{"compound": "LaW₂B₆", "space_group": "Immm", "method": "r²SCAN", "average QTAIM atomic volume of La [Å^3]": 18.1, "average QTAIM atomic volume of W [Å^3]": 12.9, "average QTAIM atomic volume of B [Å^3]": 8.8}
{"compound": "Ba₃Sr₄Ag₂", "space_group": "C2/m", "method": "r²SCAN", "average QTAIM atomic volume of Ba [Å^3]": 58.7, "average QTAIM atomic volume of Sr [Å^3]": 46.4, "average QTAIM atomic volume of Ag [Å^3]": 45.8}
{"compound": "K2CrH2F8", "space_group": "P21/c", "method": "r²SCAN+U", "average QTAIM atomic volume of K [Å^3]": 19.1, "average QTAIM atomic volume of Cr [Å^3]": 6.3, "average QTAIM atomic volume of H [Å^3]": 1.0, "average QTAIM atomic volume of F [Å^3]": 16.0}
{"compound": "monoclinic double perovskite barium neodymium niobate", "space_group": "C2/m", "method": "r²SCAN", "average QTAIM atomic volume of Ba [Å^3]": 23.5, "average QTAIM atomic volume of Nd [Å^3]": 16.0, "average QTAIM atomic volume of Nb [Å^3]": 8.9, "average QTAIM atomic volume of O [Å^3]": 14.5}
{"compound": "V5Rh6Si", "space_group": "Immm", "method": "r²SCAN", "average QTAIM atomic volume of V [Å^3]": 9.9, "average QTAIM atomic volume of Rh [Å^3]": 16.9, "average QTAIM atomic volume of Si [Å^3]": 10.1}
{"compound": "TlCoMnSe₃", "space_group": "P2₁/m", "method": "r²SCAN", "average QTAIM atomic volume of Tl [Å^3]": 30.2, "average QTAIM atomic volume of Co [Å^3]": 13.1, "average QTAIM atomic volume of Mn [Å^3]": 12.3, "average QTAIM atomic volume of Se [Å^3]": 30.9}
{"compound": "Ca₂Ag₃Sn", "space_group": "Fmmm", "method": "r²SCAN", "average QTAIM atomic volume of Ca [Å^3]": 14.8, "average QTAIM atomic volume of Ag [Å^3]": 27.4, "average QTAIM atomic volume of Sn [Å^3]": 33.3}
{"compound": "NiPt₅Ga₂", "space_group": "Pbam", "method": "r²SCAN", "average QTAIM atomic volume of Ni [Å^3]": 10.2, "average QTAIM atomic volume of Pt [Å^3]": 16.9, "average QTAIM atomic volume of Ga [Å^3]": 10.2}
{"compound": "C₉H₁₄F₆N₃P", "space_group": "P-1", "method": "r²SCAN+rVV10", "average QTAIM atomic volume of C [Å^3]": 8.8, "average QTAIM atomic volume of H [Å^3]": 5.7, "average QTAIM atomic volume of P [Å^3]": 2.2, "average QTAIM atomic volume of N [Å^3]": 14.1, "average QTAIM atomic volume of F [Å^3]": 14.6}
{"compound": "MgRh₄Ga₃", "space_group": "R-3m", "method": "r²SCAN", "average QTAIM atomic volume of Mg [Å^3]": 4.8, "average QTAIM atomic volume of Rh [Å^3]": 17.7, "average QTAIM atomic volume of Ga [Å^3]": 11.3}
{"compound": "IrSbSe", "space_group": "P21/c", "method": "r²SCAN", "average QTAIM atomic volume of Ir [Å^3]": 20.3, "average QTAIM atomic volume of Sb [Å^3]": 20.9, "average QTAIM atomic volume of Se [Å^3]": 21.4}
{"compound": "Sr₄Fe₄O₁₁", "space_group": "Cmmm", "method": "r²SCAN+U", "average QTAIM atomic volume of Sr [Å^3]": 15.4, "average QTAIM atomic volume of Fe [Å^3]": 7.8, "average QTAIM atomic volume of O [Å^3]": 12.6}
{"compound": "ScHf5Ru4", "space_group": "P4/mmm", "method": "r²SCAN", "average QTAIM atomic volume of Sc [Å^3]": 14.2, "average QTAIM atomic volume of Hf [Å^3]": 16.2, "average QTAIM atomic volume of Ru [Å^3]": 21.5}
{"compound": "Ni2SnS3", "space_group": "P-3m1", "method": "r²SCAN", "average QTAIM atomic volume of Ni [Å^3]": 11.0, "average QTAIM atomic volume of Sn [Å^3]": 20.5, "average QTAIM atomic volume of S [Å^3]": 20.7}
{"compound": "LaMg₂Zn₄", "space_group": "I4/mmm", "method": "r²SCAN", "average QTAIM atomic volume of La [Å^3]": 23.4, "average QTAIM atomic volume of Mg [Å^3]": 6.8, "average QTAIM atomic volume of Zn [Å^3]": 24.6}
{"compound": "trippkeite copper(II) metaarsenite", "method": "r²SCAN", "average QTAIM atomic volume of Cu [Å^3]": 9.3, "average QTAIM atomic volume of As [Å^3]": 20.2, "average QTAIM atomic volume of O [Å^3]": 13.7}